Calculated properties

Formula, Symmetry, System, Functional, Energy of formation [eV]
B2 MnPd, Pm-3m, "neutral Mn-on-Pd antisite, 32-atom cell, Pd-rich", MACE-MPA-0 (machine-learned potential), 2.0